Calculated properties

La6Fe in No. 62 was studied in r²SCAN, where its per-atom electron population of the occupied La(5d) states equals 2.3, its centroid of the occupied La 5d PDOS (EF = 0) equals -1.07 eV, its per-atom electron population of the occupied La(4f) states equals 0.1, its centroid of the occupied La 4f PDOS (EF = 0) equals -0.86 eV, its per-atom electron population of the occupied Fe(3d) states equals 6.9 and its centroid of the occupied Fe 3d PDOS (EF = 0) equals -1.60 eV.
Hg2As2O7 in No. 2 was studied in r²SCAN, where its per-atom electron population of the occupied O(2p) states equals 5.0 and its O 2p-band center vs. VBM (occupied states) equals -3.00 eV.
Within r²SCAN, HfNi7As2 in I4/mmm is found to have a per-atom electron population of the occupied As(4p) states of 3.9 and a centroid of the occupied As 4p PDOS (EF = 0) of -5.27 eV.
Within r²SCAN, La3Al4Sn2 in C2/m is found to have a per-atom electron population of the occupied La(5d) states of 2.2, a centroid of the occupied La 5d PDOS (EF = 0) of -1.74 eV, a per-atom electron population of the occupied La(4f) states of 0.1, a centroid of the occupied La 4f PDOS (EF = 0) of -1.61 eV, a per-atom electron population of the occupied Al(3p) states of 2.2 and a centroid of the occupied Al 3p PDOS (EF = 0) of -2.50 eV.
Within r²SCAN, Ag2Ga10Sn in No. 69 is found to have a per-atom electron population of the occupied Ag(4d) states of 9.7, a centroid of the occupied Ag 4d PDOS (EF = 0) of -5.42 eV, a per-atom electron population of the occupied Ga(4s) states of 1.2, a centroid of the occupied Ga 4s PDOS (EF = 0) of -5.54 eV, a per-atom electron population of the occupied Ga(4p) states of 1.9 and a centroid of the occupied Ga 4p PDOS (EF = 0) of -4.16 eV.
Within r2SCAN+rVV10, Ca5Al2Bi6 in No. 55 is found to have a per-atom electron population of the occupied Al(3p) states of 2.1, a per-atom electron population of the occupied Bi(6s) states of 1.8, a centroid of the occupied Bi 6s PDOS (EF = 0) of -10.69 eV, a per-atom electron population of the occupied Bi(6p) states of 4.2 and a centroid of the occupied Bi 6p PDOS (EF = 0) of -2.04 eV.
CaPd8Ga4 in I4/mmm was studied in r²SCAN, where its per-atom electron population of the occupied Pd(4d) states equals 9.4, its centroid of the occupied Pd 4d PDOS (EF = 0) equals -3.02 eV, its per-atom electron population of the occupied Ga(4s) states equals 1.1, its centroid of the occupied Ga 4s PDOS (EF = 0) equals -7.38 eV, its per-atom electron population of the occupied Ga(4p) states equals 2.2 and its centroid of the occupied Ga 4p PDOS (EF = 0) equals -3.96 eV.
C7H12Ag3N3O6S in P-1 was studied in r2SCAN+rVV10, where its per-atom electron population of the occupied Ag(4d) states equals 9.8, its Ag 4d-band center vs. VBM (occupied states) equals -2.94 eV, its per-atom electron population of the occupied C(2p) states equals 2.6, its C 2p-band center vs. VBM (occupied states) equals -5.60 eV, its per-atom electron population of the occupied O(2p) states equals 4.8 and its O 2p-band center vs. VBM (occupied states) equals -4.14 eV.
Within r²SCAN, Mg2Pt9Au in No. 123 is found to have a per-atom electron population of the occupied Pt(5d) states of 9.1, a centroid of the occupied Pt 5d PDOS (EF = 0) of -3.27 eV, a per-atom electron population of the occupied Au(5d) states of 9.6 and a centroid of the occupied Au 5d PDOS (EF = 0) of -4.53 eV.
Within r²SCAN, Fe2TaIn in No. 225 is found to have a per-atom electron population of the occupied Fe(3d) states of 6.8, a centroid of the occupied Fe 3d PDOS (EF = 0) of -2.17 eV, a per-atom electron population of the occupied Ta(5d) states of 4.2, a centroid of the occupied Ta 5d PDOS (EF = 0) of -2.23 eV, a per-atom electron population of the occupied In(5s) states of 1.1 and a centroid of the occupied In 5s PDOS (EF = 0) of -7.00 eV.
Within r²SCAN, NbPdAl2 in No. 123 is found to have a per-atom electron population of the occupied Nb(4d) states of 4.4, a centroid of the occupied Nb 4d PDOS (EF = 0) of -2.24 eV, a per-atom electron population of the occupied Pd(4d) states of 9.4, a centroid of the occupied Pd 4d PDOS (EF = 0) of -4.20 eV, a per-atom electron population of the occupied Al(3p) states of 2.2 and a centroid of the occupied Al 3p PDOS (EF = 0) of -3.85 eV.
Within r²SCAN, ZnZrTe2 in Amm2 is found to have a per-atom electron population of the occupied Te(5p) states of 4.6 and a centroid of the occupied Te 5p PDOS (EF = 0) of -3.68 eV.
MgHf2Au6 in No. 12 was studied in r²SCAN, where its per-atom electron population of the occupied Hf(5d) states equals 3.2, its centroid of the occupied Hf 5d PDOS (EF = 0) equals -3.10 eV, its per-atom electron population of the occupied Au(5d) states equals 9.6 and its centroid of the occupied Au 5d PDOS (EF = 0) equals -5.14 eV.
Ho11In6Ge4 in No. 139 was studied in r²SCAN, where its per-atom electron population of the occupied Ho(5d) states equals 2.0, its centroid of the occupied Ho 5d PDOS (EF = 0) equals -1.83 eV, its per-atom electron population of the occupied In(5s) states equals 1.1, its centroid of the occupied In 5s PDOS (EF = 0) equals -5.57 eV, its per-atom electron population of the occupied In(5p) states equals 2.4 and its centroid of the occupied In 5p PDOS (EF = 0) equals -1.99 eV.
La8In2Al in No. 12 was studied in r²SCAN, where its per-atom electron population of the occupied La(5d) states equals 2.2, its centroid of the occupied La 5d PDOS (EF = 0) equals -1.16 eV, its per-atom electron population of the occupied La(4f) states equals 0.1, its centroid of the occupied La 4f PDOS (EF = 0) equals -0.80 eV, its per-atom electron population of the occupied In(5s) states equals 1.1 and its centroid of the occupied In 5s PDOS (EF = 0) equals -5.38 eV.
CsThSe2F in No. 11 was studied in r2SCAN+rVV10, where its per-atom electron population of the occupied Cs(5p) states equals 6.0, its Cs 5p-band center vs. VBM (occupied states) equals -7.13 eV, its per-atom electron population of the occupied Th(6d) states equals 2.0, its Th 6d-band center vs. VBM (occupied states) equals -2.71 eV, its per-atom electron population of the occupied Th(5f) states equals 0.6 and its Th 5f-band center vs. VBM (occupied states) equals -1.28 eV.